{"formula": "HfZrO4 (HZO)", "sg": "Pc, #7", "case": "Al-on-Zr substitution adjacent to a Ga-on-Hf substitution, chemically ordered alloy", "xc": "DFT-r2SCAN", "remark": "the host may rearrange around Al_Zr–Ga_Hf(+1); the host may rearrange around Ga_Hf(+1)", "complex binding energy (positive = bound) for (Al_Zr–Ga_Hf) (q = +1) formed from Al_Zr (q = 0) + Ga_Hf (q = +1) [eV]": 0.90}
{"formula": "wurtzite aluminum nitride", "sg": "P6_3mc, #186", "case": "Be-on-Al substitution adjacent to a Ca-on-Al substitution", "xc": "DFT-r2SCAN", "remark": "the host may rearrange around Be_Al–Ca_Al(+1)", "complex binding energy (positive = bound) for (Be_Al–Ca_Al) (q = +1) formed from Be_Al (q = 0) + Ca_Al (q = +1) [eV]": 0.43}
{"formula": "HfO2 (hafnium oxide)", "sg": "Pca2_1, #29", "case": "Hf vacancy adjacent to a H interstitial defect", "xc": "PBE0", "remark": "v_Hf can rearrange into a lower defect", "complex binding energy (positive = bound) for (V_Hf–H_i) (q = -1) formed from V_Hf (q = -2) + H_i (q = +1) [eV]": 1.89}
{"formula": "rutile tin dioxide", "case": "Al-on-Sn substitution adjacent to a Ga-on-Sn substitution", "xc": "DFT-HSE06", "remark": "the host may rearrange around Al_Sn–Ga_Sn(0)", "complex binding energy (positive = bound) for neutral defects [eV]": 0.47}
{"formula": "3C-silicon carbide", "case": "Al-on-Si substitution adjacent to a N-on-C substitution", "xc": "DFT-HSE06", "remark": "Al_Si(0) may not be converged", "complex binding energy (positive = bound) for p-type limit, EF = Ev [eV]": 0.82, "complex binding energy (positive = bound) for neutral defects [eV]": 3.04}
{"formula": "h-BN", "sg": "P63/mmc", "case": "Mg on B's site next to interstitial H", "xc": "DFT-r2SCAN", "complex binding energy (positive = bound) for (Mg_B–H_i) (q = +1) formed from Mg_B (q = 0) + H_i (q = +1) [eV]": 2.36, "complex binding energy (positive = bound) for (Mg_B–H_i) (q = 0) formed from Mg_B (q = -1) + H_i (q = +1) [eV]": 3.47, "complex binding energy (positive = bound) for (Mg_B–H_i) (q = -2) formed from Mg_B (q = -1) + H_i (q = -1) [eV]": -0.29}
{"formula": "β-Ga2O3", "sg": "C2/m", "case": "Fe on Ga's site next to Mg on Ga's site", "xc": "DFT-HSE06", "complex binding energy (positive = bound) for Fermi level at the host's own trapped hole's level [eV]": 0.29, "complex binding energy (positive = bound) for EF = Ev + Eg/2 [eV]": 0.04, "complex binding energy (positive = bound) for n-type limit, EF = Ec [eV]": -0.35, "complex binding energy (positive = bound) for neutral defects [eV]": 0.44}
{"formula": "wurtzite gallium nitride", "case": "F-on-N substitution adjacent to a F-on-N substitution", "xc": "DFT-r2SCAN", "complex binding energy (positive = bound) for (F_N–F_N) (q = +4) formed from F_N (q = +2) + F_N (q = +2) [eV]": -1.73, "complex binding energy (positive = bound) for (F_N–F_N) (q = +2) formed from F_N (q = 0) + F_N (q = +2) [eV]": 1.00, "complex binding energy (positive = bound) for (F_N–F_N) (q = 0) formed from F_N (q = 0) + F_N (q = 0) [eV]": 1.24}
{"formula": "cubic scandium oxide", "case": "Al-on-Sc substitution adjacent to a Sc vacancy", "xc": "DFT-r2SCAN", "complex binding energy (positive = bound) for (Al_Sc–V_Sc) (q = 0) formed from Al_Sc (q = 0) + V_Sc (q = 0) [eV]": 0.42, "complex binding energy (positive = bound) for (Al_Sc–V_Sc) (q = -3) formed from Al_Sc (q = 0) + V_Sc (q = -3) [eV]": -0.17}
{"formula": "diamond cubic Si", "sg": "Fd-3m", "case": "In on Si's site next to Se on Si's site", "xc": "DFT-HSE06", "complex binding energy (positive = bound) for (In_Si–Se_Si) (q = +1) formed from In_Si (q = -1) + Se_Si (q = +2) [eV]": 1.59, "complex binding energy (positive = bound) for (In_Si–Se_Si) (q = 0) formed from In_Si (q = -1) + Se_Si (q = +1) [eV]": 1.19}
{"formula": "monoclinic ZrO2", "sg": "P21/c", "case": "interstitial H next to interstitial H", "xc": "DFT-HSE06", "complex binding energy (positive = bound) for Fermi level at the host's own trapped hole's level [eV]": -0.12, "complex binding energy (positive = bound) for EF = Ev + Eg/2 [eV]": -0.12, "complex binding energy (positive = bound) for n-type limit, EF = Ec [eV]": -0.08, "complex binding energy (positive = bound) for neutral defects [eV]": 2.90}
{"formula": "α-calcium fluoride", "case": "H interstitial defect adjacent to a H interstitial defect", "xc": "PBE0", "complex binding energy (positive = bound) for (H_i–H_i) (q = +2) formed from H_i (q = +1) + H_i (q = +1) [eV]": -0.45, "complex binding energy (positive = bound) for (H_i–H_i) (q = 0) formed from H_i (q = -1) + H_i (q = +1) [eV]": 3.75, "complex binding energy (positive = bound) for (H_i–H_i) (q = -2) formed from H_i (q = -1) + H_i (q = -1) [eV]": -0.15}
{"formula": "tetragonal germanium dioxide", "case": "Sb-on-Ge substitution adjacent to an O vacancy", "xc": "DFT-r2SCAN", "complex binding energy (positive = bound) for (Sb_Ge–V_O) (q = +3) formed from Sb_Ge (q = +1) + V_O (q = +2) [eV]": -1.42, "complex binding energy (positive = bound) for (Sb_Ge–V_O) (q = +1) formed from Sb_Ge (q = +1) + V_O (q = 0) [eV]": 1.29}
{"formula": "2H-tungsten diselenide", "case": "Mo-on-W substitution adjacent to a W vacancy", "xc": "DFT-r2SCAN", "complex binding energy (positive = bound) for (Mo_W–V_W) (q = 0) formed from Mo_W (q = 0) + V_W (q = 0) [eV]": -0.04, "complex binding energy (positive = bound) for (Mo_W–V_W) (q = -1) formed from Mo_W (q = 0) + V_W (q = -1) [eV]": -0.01, "complex binding energy (positive = bound) for (Mo_W–V_W) (q = -2) formed from Mo_W (q = 0) + V_W (q = -2) [eV]": 0.02, "complex binding energy (positive = bound) for (Mo_W–V_W) (q = -3) formed from Mo_W (q = 0) + V_W (q = -3) [eV]": 0.07}
{"formula": "zincblende zinc selenide", "case": "N-on-Se substitution adjacent to a N-on-Se substitution", "xc": "DFT-HSE06", "complex binding energy (positive = bound) for p-type limit, EF = Ev [eV]": 3.50, "complex binding energy (positive = bound) for EF = Ev + Eg/2 [eV]": -0.57, "complex binding energy (positive = bound) for n-type limit, EF = Ec [eV]": -0.57, "complex binding energy (positive = bound) for neutral defects [eV]": 0.19}
{"formula": "low quartz (silica)", "case": "S-on-O substitution adjacent to an O vacancy", "xc": "DFT-HSE06", "remark": "S_O–v_O(-2) has rearranged away from the named sites; the host may rearrange around S_O–v_O(-2)", "complex binding energy (positive = bound) for (S_O–V_O) (q = -2) formed from S_O (q = 0) + V_O (q = -1) + e⁻ [eV]": 0.71}
{"formula": "diamond (carbon)", "case": "substitutional Al adjacent to substitutional Al", "xc": "DFT-HSE06", "complex binding energy (positive = bound) for p-type limit, EF = Ev [eV]": 3.26, "complex binding energy (positive = bound) for EF = Ev + Eg/2 [eV]": -0.66, "complex binding energy (positive = bound) for n-type limit, EF = Ec [eV]": -3.87, "complex binding energy (positive = bound) for neutral defects [eV]": 2.88}
{"formula": "β-silicon nitride", "case": "B-on-Si substitution adjacent to antisite Si on the N sublattice", "xc": "DFT-r2SCAN", "remark": "B_Si–Si_N can rearrange into a lower defect", "complex binding energy (positive = bound) for (B_Si–Si_N) (q = +2) formed from B_Si (q = 0) + Si_N (q = +2) [eV]": 3.61, "complex binding energy (positive = bound) for (B_Si–Si_N) (q = +1) formed from B_Si (q = 0) + Si_N (q = +1) [eV]": 2.53}
{"formula": "alpha-germanium", "case": "substitutional B adjacent to substitutional Bi", "xc": "DFT-r2SCAN", "complex binding energy (positive = bound) for (B_Ge–Bi_Ge) (q = 0) formed from B_Ge (q = -1) + Bi_Ge (q = +1) [eV]": 0.42}
{"formula": "zincblende gallium phosphide", "sg": "F-43m, #216", "case": "S-on-P substitution adjacent to a P vacancy", "xc": "DFT-HSE06", "remark": "the host may rearrange around S_P–v_P(0); S_P–v_P can rearrange into a lower defect; v_P can rearrange into a lower defect", "complex binding energy (positive = bound) for (S_P–V_P) (q = 0) formed from S_P (q = +1) + V_P (q = -1) [eV]": 0.60}
{"formula": "wurtzite beryllium oxide", "case": "B-on-Be substitution adjacent to a F-on-O substitution", "xc": "PBE0", "remark": "B_Be–F_O can rearrange into a lower defect", "complex binding energy (positive = bound) for (B_Be–F_O) (q = +2) formed from B_Be (q = +1) + F_O (q = +1) [eV]": -0.98, "complex binding energy (positive = bound) for (B_Be–F_O) (q = 0) formed from B_Be (q = -1) + F_O (q = +1) [eV]": 1.77, "complex binding energy (positive = bound) for (B_Be–F_O) (q = -1) formed from B_Be (q = -1) + F_O (q = 0) [eV]": 2.33, "complex binding energy (positive = bound) for (B_Be–F_O) (q = -2) formed from B_Be (q = -1) + F_O (q = -1) [eV]": 2.00}
{"formula": "A-lanthanum oxide", "case": "Hf-on-La substitution adjacent to an O vacancy", "xc": "DFT-r2SCAN", "complex binding energy (positive = bound) for (Hf_La–V_O) (q = +3) formed from Hf_La (q = +1) + V_O (q = +2) [eV]": 0.66, "complex binding energy (positive = bound) for (Hf_La–V_O) (q = +2) formed from Hf_La (q = +1) + V_O (q = +1) [eV]": 0.41, "complex binding energy (positive = bound) for (Hf_La–V_O) (q = +1) formed from Hf_La (q = +1) + V_O (q = 0) [eV]": 0.28}
{"formula": "c-indium oxide", "case": "Mg-on-In substitution adjacent to an In vacancy", "xc": "DFT-HSE06", "remark": "Mg_In–v_In(+2) can rearrange into a lower defect; the host may rearrange around Mg_In–v_In(+2); v_In(+2) can rearrange into a lower defect; the host may rearrange around v_In(+2)", "complex binding energy (positive = bound) for (Mg_In–V_In) (q = +2) formed from Mg_In (q = 0) + V_In (q = +2) [eV]": 1.01}
{"formula": "sapphire (alumina)", "case": "Al vacancy adjacent to a H interstitial defect", "xc": "DFT-r2SCAN", "remark": "the host may rearrange around v_Al–H_i(+2); the host may rearrange around v_Al(+1); v_Al can rearrange into a lower defect", "complex binding energy (positive = bound) for (V_Al–H_i) (q = +2) formed from V_Al (q = +1) + H_i (q = +1) [eV]": 1.35}